{"formula": "PtCu2", "sg": "C2/m", "xc": "SevenNet-0 (machine-learned potential)", "cell volume per atom [A^3/atom]": 13.2}